## amorphous indium gallium zinc oxide with an atomic ratio of In:Ga:Zn = 2:1:3, Zn atom (bonded to 4 O; 1.74 Å from the defect) at an O vacancy holding two H (charge +2; as one H on metal and a hydroxyl; the missing O was bonded to 1 In and 3 Zn; nearest metals Zn at 1.7 Å, Zn at 2.2 Å, Zn at 2.2 Å, In at 2.5 Å and Zn at 3.0 Å)
r²SCAN results
remark: not checked against measurements; a learned potential made the glass; without the cell's charged background, about 0.2 eV higher per unit of positive charge; with the core hole its sign may differ
ΔEB(Zn 1s, initial state) with respect to the pristine-film Zn average: 0.49 eV
Zn 1s BE shift (initial state only, same atom, defective minus pristine): 0.52 eV

## a-InGaZnO4 (cooling rate 270 K/ps), Zn atom (bonded to 4 O; 3.87 Å from the defect) at an O vacancy holding one H (charge -1; as H on metal; the missing O was bonded to 1 In, 1 Ga and 2 Zn; nearest metals Zn at 1.8 Å, In at 2.0 Å, Ga at 2.2 Å, Zn at 2.3 Å and In at 3.4 Å)
r²SCAN results
remark: not checked against measurements; a learned potential made the glass; it may ionize in a larger cell; metals trap two of the electrons, and in HSE06 such forms are almost never as stable as charge +1; includes a lasting rearrangement of the glass; without the cell's charged background, about 0.2 eV higher per unit of positive charge; with the core hole its sign may differ
ΔEB(Zn 1s, initial state) with respect to the pristine-film Zn average: -0.51 eV
Zn 1s BE shift (initial state only, same atom, defective minus pristine): -0.06 eV

## amorphous indium gallium zinc oxide with an atomic ratio of In:Ga:Zn = 1:3:2, Zn atom (bonded to 3 O and 1 H; to 4 O without the defect; 1.77 Å from the defect) at an O vacancy holding one H (charge +1; as H on metal; the missing O was bonded to 2 Ga and 1 Zn; nearest metals Ga at 1.9 Å, Zn at 1.9 Å, Ga at 2.4 Å, Ga at 3.7 Å and Zn at 3.9 Å)
r²SCAN results
remark: not checked against measurements; a learned potential made the glass; without the cell's charged background, about 0.2 eV higher per unit of positive charge; with the core hole its sign may differ
ΔEB(Zn 1s, initial state) with respect to the pristine-film Zn average: 0.80 eV
Zn 1s BE shift (initial state only, same atom, defective minus pristine): 0.88 eV

## amorphous Ga-Zn oxide (Ga:Zn = 1:2), Zn atom (bonded to 5 O; 2.32 Å from the defect) at interstitial H (charge +1; as a hydroxyl; nearest metals Zn at 2.3 Å, Zn at 2.4 Å, Ga at 2.5 Å, Zn at 2.5 Å and Zn at 2.6 Å)
r²SCAN results
remark: not checked against measurements; a learned potential made the glass; without the cell's charged background, about 0.2 eV higher per unit of positive charge; with the core hole its sign may differ
ΔEB(Zn 1s, initial state) with respect to the pristine-film Zn average: -0.20 eV
Zn 1s BE shift (initial state only, same atom, defective minus pristine): 0.32 eV

## amorphous In-Zn oxide (In:Zn = 1:3), Zn atom (bonded to 4 O; 3.52 Å from the defect) at an O vacancy holding one H (charge +1; as H on metal; the missing O was bonded to 1 In and 3 Zn; nearest metals Zn at 1.9 Å, Zn at 2.0 Å, In at 2.3 Å, Zn at 2.4 Å and Zn at 3.1 Å)
r²SCAN results
remark: not checked against measurements; a learned potential made the glass; without the cell's charged background, about 0.2 eV higher per unit of positive charge; with the core hole its sign may differ
ΔEB(Zn 1s, initial state) with respect to the pristine-film Zn average: -0.23 eV
Zn 1s BE shift (initial state only, same atom, defective minus pristine): 0.01 eV

## amorphous indium gallium zinc oxide with an atomic ratio of In:Ga:Zn = 1:1:2, Zn atom (bonded to 4 O; 3.85 Å from the defect) at interstitial H (charge -1; as H on metal; nearest metals Zn at 1.7 Å, Zn at 1.9 Å, In at 2.2 Å, Zn at 2.7 Å and Ga at 3.5 Å)
r²SCAN results
remark: not checked against measurements; a learned potential made the glass; usually not the lowest form at this charge; without the cell's charged background, about 0.2 eV higher per unit of positive charge; with the core hole its sign may differ
ΔEB(Zn 1s, initial state) with respect to the pristine-film Zn average: -0.15 eV
Zn 1s BE shift (initial state only, same atom, defective minus pristine): -0.05 eV

## amorphous In-Ga-Zn oxide (In:Ga:Zn = 1:3:6), Zn atom (bonded to 4 O; 3.89 Å from the defect) at an O vacancy holding two H (charge +2; as one H on metal and a hydroxyl; the missing O was bonded to 1 Ga and 3 Zn; nearest metals Ga at 1.7 Å, Zn at 2.0 Å, Zn at 2.1 Å, Zn at 2.4 Å and Ga at 3.3 Å)
r²SCAN results
remark: not checked against measurements; a learned potential made the glass; includes a lasting rearrangement of the glass; without the cell's charged background, about 0.2 eV higher per unit of positive charge; with the core hole its sign may differ
ΔEB(Zn 1s, initial state) with respect to the pristine-film Zn average: 0.36 eV
Zn 1s BE shift (initial state only, same atom, defective minus pristine): 0.22 eV

## amorphous indium gallium zinc oxide with an atomic ratio of In:Ga:Zn = 2:1:1, Zn atom (bonded to 4 O; 2.42 Å from the defect) at interstitial H (charge +1; as a hydroxyl; nearest metals Zn at 2.2 Å, Ga at 2.4 Å, Zn at 2.4 Å, In at 2.6 Å and In at 2.8 Å)
r²SCAN results
remark: not checked against measurements; a learned potential made the glass; without the cell's charged background, about 0.2 eV higher per unit of positive charge; with the core hole its sign may differ
ΔEB(Zn 1s, initial state) with respect to the pristine-film Zn average: 0.10 eV
Zn 1s BE shift (initial state only, same atom, defective minus pristine): 0.40 eV

## a-InZnO (In:Zn = 1:5), Zn atom (bonded to 4 O; 3.02 Å from the defect) at an O vacancy (charge 0; the missing O was bonded to 4 Zn; nearest metals Zn at 1.7 Å, Zn at 1.9 Å, Zn at 2.1 Å, Zn at 2.8 Å and Zn at 2.9 Å)
r²SCAN results
remark: not checked against measurements; a learned potential made the glass; it may ionize in a larger cell; with the core hole its sign may differ
ΔEB(Zn 1s, initial state) with respect to the pristine-film Zn average: -0.18 eV
Zn 1s BE shift (initial state only, same atom, defective minus pristine): 0.15 eV

## amorphous indium gallium zinc oxide with an atomic ratio of In:Ga:Zn = 5:1:3, Zn atom (bonded to 4 O; to 5 O without the defect; 3.58 Å from the defect) at interstitial H (charge +1; as a hydroxyl; nearest metals Zn at 2.4 Å, In at 2.7 Å, Ga at 2.8 Å, In at 2.8 Å and Zn at 3.0 Å)
r²SCAN results
remark: not checked against measurements; a learned potential made the glass; without the cell's charged background, about 0.2 eV higher per unit of positive charge; with the core hole its sign may differ
ΔEB(Zn 1s, initial state) with respect to the pristine-film Zn average: -0.07 eV
Zn 1s BE shift (initial state only, same atom, defective minus pristine): 0.11 eV

## amorphous indium gallium zinc oxide with an atomic ratio of In:Ga:Zn = 5:1:6, Zn atom (bonded to 4 O; 3.13 Å from the defect) at an O vacancy (charge +2; the missing O was bonded to 3 In and 1 Zn; nearest metals In at 2.4 Å, In at 2.5 Å, Zn at 2.7 Å, In at 2.9 Å and Zn at 3.1 Å)
r²SCAN results
remark: not checked against measurements; a learned potential made the glass; without the cell's charged background, about 0.2 eV higher per unit of positive charge; with the core hole its sign may differ
ΔEB(Zn 1s, initial state) with respect to the pristine-film Zn average: -0.24 eV
Zn 1s BE shift (initial state only, same atom, defective minus pristine): 0.01 eV

## amorphous In-Ga-Zn oxide (In:Ga:Zn = 3:1:2), Zn atom (bonded to 4 O; 2.95 Å from the defect) at an O vacancy holding two H (charge 0; as two H on metals; the missing O was bonded to 2 In and 1 Ga; nearest metals In at 1.8 Å, Ga at 2.1 Å, In at 2.4 Å, Ga at 3.1 Å and Zn at 3.4 Å)
r²SCAN results
remark: not checked against measurements; a learned potential made the glass; includes a lasting rearrangement of the glass; with the core hole its sign may differ
ΔEB(Zn 1s, initial state) with respect to the pristine-film Zn average: 0.44 eV
Zn 1s BE shift (initial state only, same atom, defective minus pristine): 0.34 eV